DFT results

crystal; symmetry; system; functional; result
AlGa3P2N2; Amm2, No. 38; -; r2SCAN meta-GGA; E_form -0.46 eV atom⁻¹
WZr4; P-1, No. 2; -; r2SCAN meta-GGA; density of states N(E) averaged over approximately EF ± 0.4 eV 1.184 states/eV per atom
Re3CuV4As4; I4mm, No. 107; -; PBEsol+DMFT; "largest persistent d-electron local moment in the paramagnet 0.170 μ_B; maximum equal-time d-shell moment 1.811 μ_B; mass enhancement m*/m 1.162"
In4Se2S; R-3m; at 1.5 GPa; rVV10; density of states N(E) averaged over approximately EF ± 0.2 eV 0.432 states/eV per atom